Computed values

Q: What does DFT (LDA) give for tetragonal AlIrPt₂Co₂ [P4mm]?
A: The magnetic moment is 0.6 μ_B/atom.

Q: What does LAK give for Zn3CoN [P4/mmm] (+1% uniaxial strain along [001])?
A: The magnetic moment is 0.2 μ_B/atom.

Task: estimate the DFT-HSE06 result for orthorhombic Pd₂CuCo₉ [Immm] (remark: doubtful: the cell isn't fully relaxed).
Answer: magnetic moment 1.6 μ_B/atom

Q: What does DFT-PBEsol give for tetragonal Mn₈Co [I4/mmm] (in the CoNi₈ lattice)?
A: The magnetic moment is 0.1 μ_B/atom.